DFT results

r2SCAN meta-GGA gives an O atom (neighbours Ga at 1.87 Å (which has 4 O), Ga at 1.89 Å (3 O), Ga at 2.00 Å (4 O); 2.84 Å from the defect) at an O vacancy (charge +1; the missing O was bonded to 3 Ga; nearest metals Ga at 1.7 Å, Ga at 1.9 Å, Ga at 2.6 Å, Zn at 3.4 Å and Ga at 3.4 Å) in a-In–Ga–Zn–O with cation ratio In:Ga:Zn = 1:4:1 (remark: not checked against measurements; a learned potential made the glass; this form is never the stable one in HSE06) an isotropic ¹⁷O hyperfine coupling of -62.0 MHz, a principal ¹⁷O hyperfine value (smallest in size) of -43.0 MHz, a principal ¹⁷O hyperfine value (middle in size) of -44.0 MHz and a principal ¹⁷O hyperfine value (largest in size) of -98.0 MHz.
r²SCAN+rVV10 predicts that AlCl3 adsorbed on amorphous Si3N4 with 4.3 F and 4.3 NH per nm² (coverage 0.86 per nm², intact) (remark: one small patch, and a learned potential made the glass; the surface is metastable, as it has a lower form) has a net Bader charge on the adsorbate of 0.01 e and a vacuum level shift on adsorption of 1.41 eV.
DFT (PBEsol) predicts that Hf substituting for Al (HfAl) in NiAl (nickel monoaluminide) in Pm-3m (remark: not checked against measurements) has a formation energy relative to that of Hf's most stable site (extreme Ni-rich limit, where a native defect costs no energy) of 0.00 eV, a formation energy relative to that of Hf's most stable site (extreme Al-rich limit, where a native defect costs no energy) of 0.00 eV and a formation energy relative to that of Hf's most stable site (chemical potentials midway between their two extremes) of 0.00 eV.
r2SCAN meta-GGA predicts that the Sn–H complex (Sn_{Si}–H_{i}) in Si (silicon) (total spin moment of 0 μB in the +1 charge state and 1 μB in the 0 charge state, with a metastable structure in the +1 charge state) (remark: one charge is never the lowest (negative U); one charge would lose its carrier to a band; such values missed their lab check) has a relaxation energy (charge +1, from the geometry of charge 0) of 0.05 eV, a Huang Rhys factor (charge +1, from the geometry of charge 0) of 3.1, an effective phonon energy (charge +1, along the +1/0 configuration coordinate) of 16 meV, a relaxation energy (charge 0, from the geometry of charge +1) of 0.06 eV, a Huang Rhys factor (charge 0, from the geometry of charge +1) of 3.5 and an effective phonon energy (charge 0, along the +1/0 configuration coordinate) of 19 meV.
PBEsol ΔSCF on r²SCAN+rVV10 geometries gives an O atom (bonded to C, and to Hf of the surface; one of 2 alike) of intact adsorbed CO2 on hydroxylated monoclinic HfO2(-111), with 2.3 terminal OH and 2.3 bridging OH per nm² (coverage 0.76 per nm²) (remark: not checked against measurements; at best metastable, as a reacted form is lower) a core-level O 1s binding-energy shift (relative to O bonded to C in gaseous CO2) of -4.42 eV.
HSE06 on r²SCAN geometries predicts that InGaZnO4 in the R3m structure with 6.25% S occupancy of the O positions (dopant density 3.1×10²¹ cm⁻³) (crystal with Ga and Zn in separate layers, periodic array of neutral dopants, site beside 1 Ga and 3 Zn, at the undoped r2SCAN lattice, site symmetry 3m, no spin-orbit coupling) (remark: not checked against measurements) has a theoretical band gap of the undoped host of 2.996 eV.
r2SCAN meta-GGA predicts that Cu on Rh's site at the intrinsic stacking fault on (111) in Rh (rhodium metal) in Fm-3m (remark: not checked against measurements) has a segregation energy (on the site nearest the fault plane, negative if bound) of -0.141 eV.
r²SCAN + transition-state theory with r²SCAN vibrations gives Ni on Si's site paired with one Si vacancy in Ni3Si (trinickel silicide) in Pm-3m (remark: this method missed its lab check on diffusion in compounds; uses lower magnetic states in which it wasn't relaxed) a log10 of the defect's own diffusion coefficient in cm²/s at 300 °C of -18.7.
r²SCAN+rVV10 predicts that the reaction NH3(g) → N(surface) + 3/2 H2(g) on initially bare Cu(100), after adsorbing 11.8 N per nm² (1.01 nm² cell) (remark: this method missed its lab check; the slab may be too thin) has a mean reaction energy (from zero up to this coverage) of 1.56 eV.
ωB97X-D3(BJ) gives gaseous SnCl3(SMe) (name: trichloro(methanethiolato)tin) a shortest Sn-Cl distance (center to ligand) of 2.284 Å, a longest Sn-Cl distance (center to ligand) of 2.295 Å, a Sn-S distance of 2.333 Å, a smallest Cl-Sn-Cl angle of 105 degrees, a largest Cl-Sn-Cl angle of 109 degrees and a Cl-Sn-S angle of 111 degrees.
HSE06 on r²SCAN geometries predicts that an O atom (bonded to 4 In; 3.59 Å from the defect) at interstitial H (charge -1; as a hydroxyl; nearest metals In at 2.7 Å, In at 2.7 Å, In at 2.7 Å, In at 2.8 Å and In at 2.9 Å) in amorphous indium-gallium oxide (3:1 In:Ga) (remark: such values missed their lab check; a learned potential made the glass; it may ionize in a larger cell; metals trap two of the electrons, and in HSE06 such forms are almost never as stable as charge +1) has a quadrupole coupling C_Q of ¹⁷O of 4.83 MHz.
ωB97M-V/SMD//B3LYP-D4 gives the aqueous oxidation of the Ge-H bond of GeH(GeH3)2-H (a cluster model of germanium) by H2O2 (no further explicit waters, etchant at 1 mol/L, one-step oxidation) (remark: this method missed its lab check) an electronic energy of the reactant complex relative to the separated reactants of -15.6 kJ/mol and an electronic energy of the product complex relative to the separated reactants of -386.4 kJ/mol.
RPBE ΔSCF on r²SCAN+rVV10 geometries predicts that an O atom (bonded to C, and to 2 Mo of the surface) of intact adsorbed EtCOOH on Mo(110) surface with a 1/2 ML (2×1) oxygen overlayer in threefold sites (0.89 nm⁻² coverage) (remark: not checked against measurements) has a core-level O 1s binding-energy shift (relative to O bonded to C in gaseous EtCOOH, after adding the adsorbate-free surface's work function) of -0.27 eV.
PBE0-D3(BJ) gives gaseous Pd(PF3)3 a Pd-P distance (centre to ligand) of 2.248 Å, an intrinsic atomic orbital charge on the central Pd of -0.03 e and a Bader charge on the central Pd of -0.14 e.
HSE06 (relaxed in HSE06) predicts that the self-trapped-hole peroxide state (q = +2) in a-In-Ga-Zn-O with In:Ga:Zn = 1:1:2 (on atoms within a few Å of an O site at the VBM, initial O–Zn bond lengths 1.83, 1.91 and 1.92 Å) (remark: a learned potential made the glass; not checked against measurements, and a related check on crystals missed; one site in one model) has an effective correlation energy U of 0.21 eV.
DLPNO-CCSD(T)/CBS//B3LYP-D4 plus ωB97M-V/SMD solvation gives Si–Ge bond cleavage in SiH2(GeH3)-GeH3 (a cluster model of SiGe) by OH⁻ in aqueous solution (1 M etchant, 3 more waters treated explicitly, associative channel) (remark: this method missed its lab check) a Gibbs energy of the reactant complex relative to the separated reactants (25 °C) of 31.2 kJ/mol, a Gibbs energy of the first transition state relative to the separated reactants (Si-O forms, 25 °C) of 58.9 kJ/mol, a Gibbs energy of the first intermediate relative to the separated reactants (adduct, 25 °C) of 25.6 kJ/mol, a Gibbs energy of the second intermediate relative to the separated reactants (with the bond broken and a new group on the center, 25 °C) of 17.3 kJ/mol, a Gibbs energy of the third transition state relative to the separated reactants (H transfer, 25 °C) of 26.0 kJ/mol and a Gibbs energy of the product complex relative to the separated reactants (25 °C) of -58.7 kJ/mol.
r2SCAN meta-GGA gives an O atom (bonded to 1 Ga and 2 Zn; 2.82 Å from the defect) at interstitial H (charge -1; as H on metal; nearest metals In at 1.8 Å, Zn at 2.0 Å, Ga at 2.9 Å, Ga at 3.0 Å and Ga at 3.2 Å) in non-crystalline InGaZnO4 (remark: not checked against measurements; a learned potential made the glass; usually not the lowest form at this charge; includes a lasting rearrangement of the glass; without the cell's charged background, about 0.2 eV higher per unit of positive charge; with the core hole its sign may differ) an initial-state O 1s binding-energy shift (relative to its element's mean in the defect-free film) of -0.86 eV and an initial-state O 1s binding-energy shift (relative to the same atom without the defect) of -0.17 eV.
one-shot HSE06 on r²SCAN+rVV10 orbitals and geometries gives a free-standing (101) film of 5 cation layers cut from tetragonal (P42/nmc) Hf0.5Zr0.5O2 (indexed on a 3.6 × 3.6 × 5.2 Å cell, Hf and Zr in alternate planes, with 1 × (O added as a peroxide) on each face per 45 Å² cell) (remark: not checked against measurements; the k-mesh can miss a band edge) an electron affinity (from the bulk band edge, mean of both faces) of 2.92 eV.
r2SCAN meta-GGA gives the Σ39 (752)[-111] symmetric tilt grain boundary in fcc Al (remark: this method missed its lab check) a grain boundary energy of 0.665 J/m² and an excess volume per area of 0.42 Å.
r²SCAN-D4//PBE0-D3(BJ) predicts that the gas-phase reaction AlMeCl2 → AlCl2 + Me (remark: not checked against measurements) has a bond dissociation enthalpy at 298 K of 323.3 kJ/mol.
ωB97M-V//ωB97X-D3(BJ) gives the gas-phase dissociative electron attachment e⁻ + Hf(NEtMe)3 → Hf(NEtMe)2 + NEtMe⁻ (remark: not checked against measurements) a thermochemical threshold energy at 0 K of 3.21 eV.
ωB97M-V//ωB97X-D3(BJ) predicts that the reaction PbF3(g) + e⁻ → PbF2⁺(g) + F(g) + 2e⁻ (remark: not checked against measurements) has a thermochemical threshold energy at 0 K of 12.88 eV.
transition-state theory on HSE06-D3(BJ)//r²SCAN+rVV10 predicts that the reaction SiH2CH3* → SiH(CH3)* + H* (decomposition of an adsorbed fragment; the group's H moves to a surface Ge atom that is three or more bonds from its site, and its Si atom bonds to a surface Ge atom that is two bonds from its site) at the two atoms of one dimer (Ge-SiH2CH3 and Ge-H) on Si(001) 2×1 surface with the first layer replaced by Ge, without co-adsorbates (2.36 nm² surface cell) (remark: r2SCAN+rVV10 missed its lab check on barriers; a state with two lone dangling bonds may have a lower, spin-polarized form; the saddle may be that of another motion) has a log10 of the rate constant of crossing the barrier in s⁻¹ (400 °C) of 1.2, a log10 of the rate constant of crossing the barrier in s⁻¹ (600 °C) of 3.9, a log10 of the rate constant of crossing the barrier in s⁻¹ (800 °C) of 5.5 and a log10 of the rate constant of crossing the barrier in s⁻¹ (1000 °C) of 6.6.
r²SCAN + Landauer transport predicts that O solute at the (10-11)[1-210] STGB in hcp Ru (solute in interstitial positions, 7.6 per nm² of boundary area) (remark: this method missed its lab check on pure metals' clean boundaries; may not be converged) has a specific resistance added to the clean boundary's of 0.29 fΩ m², a specific resistance of 0.574 fΩ m², a mean electron reflection probability of 48.2 % and a Landauer conductance per area of 0.8399 ×10¹⁵ S/m².